DFT results

When Al2FeCo3 (P-3m1, trigonal) is calculated with EAM (force field), the incompressibility is 162 GPa.
We ran DFT-LDA on BaSrCuO2Br (R3m, rhombohedral) and found that its unit-cell parameter a is 4.100 Å, its c lattice constant is 28.35 Å, its density is 4.832 g/cm³, its mean nearest-neighbor separation is 2.242 Å and its minimum distance between any two atoms is 1.772 Å.
When WMoSeTe3 (Pm, monoclinic) is calculated with DFT-LDA, the electron effective mass m* is 0.53 m0.
We ran DFT-LDA on a neutral H interstitial in GeSi2 (C2/m) (36-atom cell, Si-rich) (remark: doubtful: it includes the strain energy of another functional's geometry) and found that its energy of formation is 1.05 eV.
We ran HSE06@PBE on the γ-AlH3 (010) surface (11.1 Å film) and found that its electron affinity is 3.00 eV.
We ran PBE+D3(BJ) on a two-dimensional crystal of alpha-Bi2Se3 (3 layers) and found that its electron affinity is 5.10 eV.
As measured, Ag (Fm-3m) has a mean surface energy of 1.14 J/m². We ran PET-MAD-S 1.6 (machine-learned potential) on the Ag (100) surface (C2/m, monoclinic) (5.9 Å film) and found that its surface energy γ is 1.10 J m⁻².
We ran PET-OMat-S (machine-learned potential) on the (110) surface of Fe2PtNi (Pmmm) (6.3 Å film) and found that its surface energy γ is 1.90 J m⁻².
We ran r2SCAN meta-GGA on Li2MgAg4Zn (R-3m, rhombohedral) and found that its DOS near E_F (about ±0.4 eV) is 0.283 states/eV per atom.
When Li substituting for C (site 1 of 2) in graphite (C) (P63/mmc) (3.57% Li) is calculated with r2SCAN meta-GGA (remark: doubtful: the cell's symmetry or starting geometry may have kept it from a lower structure), the net spin magnetic moment per cell is 3 μB and the largest single-site spin moment (m_max) is 0.308 μB.
When HfNi4As2 (P42/mnm, tetragonal) is calculated with r2SCAN+rVV10, the DOS near E_F (about ±0.4 eV) is 0.690 states/eV per atom.
When NiTe2 (P-3m1) is measured, the formation enthalpy is -21 kcal/mol (298 K). When 1T-NiTe2 is calculated with DFT (PBEsol), the enthalpy of formation is -0.27 eV atom⁻¹.